DFT results

According to HSE06 on r2SCAN geometries, a Ga atom (bonded to 5 O; 3.38 Å from the defect) at an O vacancy holding two H (charge 0; as two H on metals; the missing O was bonded to 2 In and 1 Zn; nearest metals In at 2.0 Å, In at 2.4 Å, Zn at 3.2 Å, Ga at 3.3 Å and Ga at 3.6 Å) in a-InGaZnO$_4$ (remark: such values missed their lab check; a learned potential made the glass; the sign means little, as η is near 1) has a ⁷¹Ga QCC (C_Q) of -18.4 MHz.